First-principles data

DFT-r2SCAN gives lithium carbonate (C2, no. 5) a formation energy of -1.97 eV/atom. When Li2CO3 (C2/c) is measured, the formation enthalpy is -1215.9 kJ/mol, or -2.1003 eV/atom (298 K).
DFT-r2SCAN gives ZrTiNi2Si2 (Pmn21) a formation energy of -0.88 eV/atom.
r2SCAN+U gives Cs3FeO3 (C2/m) a computed least direct gap of 2.71 eV.
DFT-r2SCAN gives rubidium carbodiimide (C2/m, no. 12) a rise of pressure for each kelvin at fixed volume and 300 K by r2SCAN of 2.27 MPa/K.
DFT-r2SCAN gives Mn$_3$Ni$_8$ZnAl$_4$ (P4/mmm, no. 123) a density of 7.03 g/cm³, an energy above competing phases of 17 meV/atom, a cohesive energy of 4.40 eV/atom and a states at Fermi level of 0.46 per eV per atom.
r2SCAN+U predicts that Cs$_2$KCo$_2$O$_5$ (Cm, no. 8) (remark: the magnetic order is undecided) has a magnetic moment of 0.10 μB/atom.
DFT-r2SCAN gives KCr$_2$SbO$_6$ (Cmcm, no. 63) a formation energy of -2.09 eV/atom.
PBEsol+DMFT at 600 K gives Li$_5$La$_2$Ni$_2$N$_4$ (I4/mmm, no. 139) (double counting: following, kelvin: 600) a magnetic ions' share of the states at the poorer edge of the gap by DMFT, taken as 0 if there is no gap or a wide band sets it of 0.0 %.
r2SCAN+rVV10 predicts that double perovskite Sr$_2$ScSbO$_6$ (P2$_1$/c, no. 14) has a computed least direct gap of 4.61 eV.
DFT-HSE06 predicts that NaBaBi (Pnma, no. 62) has a computed least direct gap of 1.13 eV.
DFT-r2SCAN predicts that Mn$_2$RuSi (F$\bar{4}$3m, no. 216) has a computed band gap of 0.00 eV.
r2SCAN+U predicts that Al3VO6 (C2) has a shear modulus of 144 GPa and a Young's modulus of 362 GPa.
r2SCAN+U predicts that RbCrF$_3$ (Cmcm, no. 63) has a density of 3.79 g/cm³.
DFT-HSE06 gives LaAuO$_3$ (Pbcm, no. 57) a computed least direct gap of 3.51 eV.
DFT-r2SCAN predicts that La$_2$IrAuBi$_2$ (P$\bar{4}$m2, no. 115) has a volume of 28.3 Å³/atom.
DFT-r2SCAN predicts that LaUN$_2$ (R$\bar{3}$m, no. 166) has a volume of 16.3 Å³/atom.
DFT-r2SCAN gives LuAlF6 (P-31c) a density of 5.19 g/cm³, an energy above competing phases of 45 meV/atom and a cohesive energy of 5.74 eV/atom.
r2SCAN+U predicts that Na$_2$Fe$_2$F$_7$ (Imma, no. 74) has a largest atomic moment of 4.07 μB, a magnetisation of 0.08 T and a lead of parallel spins over the best other order of -35 meV per magnetic atom. In experiments on Na2Fe2F7 (weberite-derived), the saturation moment per atom is 0.0682 μB.
r2SCAN+U gives ferrous chloride (Pnnm, no. 58) a largest altermagnetic splitting of 0.37 eV, a mean altermagnetic splitting of 0.060 eV and a lead of the best altermagnetic order over the best other of 12.7 meV per magnetic atom.
r2SCAN+rVV10 predicts that Ca$_4$SbPO (P4/nmm, no. 129) has a volume of 23.4 Å³/atom.
r2SCAN+U fit to orders, Monte Carlo predicts that Ba$_2$Mn$_2$O$_5$ (Cmcm, no. 63) (transition: Néel) has a Néel temperature by the fit to orders of 398 K.
r2SCAN+U predicts that NaMn2O4 (P21) has a magnetic moment of 0.00 μB/atom.
r2SCAN+rVV10 gives CrTiO$_3$ (R32, no. 155) a density of 4.94 g/cm³, an energy above competing phases of 39 meV/atom, a cohesive energy of 6.27 eV/atom and a states at Fermi level of 0.22 per eV per atom.
DFT-r2SCAN gives TbS2 (Cc) (remark: 4f moments left out) a magnetic moment of 0.00 μB/atom.
DFT-HSE06 predicts that Cu$_{11}$O$_6$ (P$\bar{3}$m1, no. 164) has a band gap by HSE06 of 0.00 eV.
DFT-PBE gives beryllium nitride (R$\bar{3}$c, no. 167) a magnetic moment of 0.00 μB/atom.
DFT-r2SCAN predicts that WCrReP (I-42m) has a formation energy of -0.18 eV/atom.
DFT-r2SCAN predicts that LaPt$_3$As (P4/nmm, no. 129) has a magnetic moment of 0.00 μB/atom.
DFT-r2SCAN predicts that ScPtCu (P4/nmm, no. 129) has a computed band gap of 0.00 eV.
DFT-r2SCAN predicts that LuSeF (P6$_3$/mmc, no. 194) has a volume of 20.2 Å³/atom.
r2SCAN+U predicts that RbV$_2$O$_5$ (Cc, no. 9) has a magnetic moment of 0.00 μB/atom.
r2SCAN+rVV10 predicts that CsHgI2Br (Pbam) has a volume of 40.7 Å³/atom.